Pb8Sn2S8TeSe [Amm2]
functional: r2SCAN
remark: doubtful: the cell and its end members may not have kept one structure
energy of mixing from Pb4SnS4Se and Pb4SnS4Te in the I4mm structure: 6.248 meV/atom